- Ba₂ThGeO₆ in Fm3̄m: hybrid DFT (HSE06) computed E_g (direct) 5.97 eV
- HfONH in Pnma, gap: HSE06, wavelength: 589, thickness: 500: an independent-particle absorption spectrum (r²SCAN+D4, shifted to HSE06's gap) computed optical absorption edge minus bandgap 0.22 eV, polarization anisotropy of the absorption onset 0.15 eV, absorption coefficient at 589 nm 0.00 per μm, theoretical maximum solar cell efficiency for a film 500 nm thick 0.0 %, n(589 nm) 2.25, birefringence Δn at 589 nm 0.077
- Sr₃Ca₂Fe₃O₁₂ in R3: r²SCAN+U (remark: the magnetic order is undecided) maximum local magnetic moment 3.78 μB, saturation magnetic polarisation J_s 0.58 T, absolute DOS spin polarization at E_F 97 %, FM stabilisation energy against the most favourable competing order 0.0 meV per magnetic atom
- Sc₂Ni₂AsP in Pmn2₁: DFT (r2SCAN) net magnetization 0.00 Bohr magnetons per atom
- B₄AsP₃ in P4̄3m: DFT (r2SCAN) average volume per atom 12.2 Å³ per atom
- Ce₂TcSi₃ in P6/mmm: DFT-PBE density 6.43 g/cm3, formation energy with respect to competing phases 53 meV per atom, cohesion energy 5.53 eV/atom, D(E_F) 1.17 per eV per atom
- Ca₂ScAlO₅ in Ima2: DFT (r2SCAN) average volume per atom 12.7 Å³ per atom
- Cr₂MoO₆ in P312: DFT-PBE maximum local magnetic moment 2.18 μB, saturation magnetic polarisation J_s 0.00 T, FM stabilisation energy against the most favourable competing order -30 meV per magnetic atom